Calculated properties

Compound  Symmetry  Case  Method  Density of states within about 0.4 eV of the Fermi level [states/eV per atom]  Spin polarisation near the Fermi level [%]  Net spin moment of the cell [μB]  Largest spin moment on one atom [μB]
InLiO  P4/mmm  Co substituting for Li, 12.5% Co  LDA  0.305  -45.91  1.369  1.174